{"compound": "GaB5N4P2", "space_group": "P-6m2", "method": "evGW0@r2SCAN", "theoretical lowest direct band-gap energy E_dir [eV]": 1.784}
{"compound": "Pb2GeBeTe4", "space_group": "Cmmm", "method": "HSE", "theoretical lowest direct band-gap energy E_dir [eV]": 0.731}
{"compound": "ZnSr2PAs", "space_group": "Cmc2_1", "system": "P = 4 GPa", "method": "GGA-PBEsol", "theoretical lowest direct band-gap energy E_dir [eV]": 0.682}
{"compound": "PbZn2Se4", "space_group": "I-4", "method": "GW (G0W0@HSE06)", "theoretical lowest direct band-gap energy E_dir [eV]": 1.079}
{"compound": "CsSr2BiO5", "space_group": "Immm", "system": "on the lattice of RbSr2BiO5", "method": "evGW0@r2SCAN", "theoretical lowest direct band-gap energy E_dir [eV]": 3.565}
{"compound": "Hg3ZnTeSe3", "space_group": "Cm", "method": "HSE", "theoretical lowest direct band-gap energy E_dir [eV]": 0.237}
{"compound": "AlZn2NSe2", "space_group": "Cmc2_1", "method": "r²SCAN", "theoretical lowest direct band-gap energy E_dir [eV]": 2.312}
{"compound": "TlKI2", "space_group": "R-3m", "method": "DD-RSH-CAM", "theoretical lowest direct band-gap energy E_dir [eV]": 4.647}
{"compound": "CaSO4 (calcium sulfate)", "space_group": "I4_1/a", "system": "in the CaSeO4 lattice", "method": "HSE06@PBE", "theoretical lowest direct band-gap energy E_dir [eV]": 7.714}
{"compound": "BeZnHg3Te5", "space_group": "Pm", "system": "-3% biaxial strain in the (001) plane", "method": "GW (G0W0@r2SCAN)", "theoretical lowest direct band-gap energy E_dir [eV]": 0.652}
{"compound": "AgYSrSe3", "space_group": "Cmcm", "method": "HSE", "theoretical lowest direct band-gap energy E_dir [eV]": 2.450}
{"compound": "Hg2Ag3CuSi2S8", "space_group": "P1", "system": "P = 0.5 GPa", "method": "HSE", "theoretical lowest direct band-gap energy E_dir [eV]": 1.704}